Simulation summary

At the r2SCAN level, the point defect Ge(Zr) in HZO (space group P2₁) (alloy with ordered site occupancies) shows a QTAIM charge of the Ge atom with the defect in the +2 charge state of 2.53 e, a QTAIM charge of the Ge atom with the defect in the 0 charge state of 2.48 e and a QTAIM charge of the Ge atom with the defect in the -2 charge state of 1.41 e. At the r2SCAN level, the point defect Ge(Nb) in trigonal lithium niobate shows a QTAIM charge of the Ge atom with the defect in the +3 charge state of 2.53 e and a QTAIM charge of the Ge atom with the defect in the -1 charge state of 2.55 e.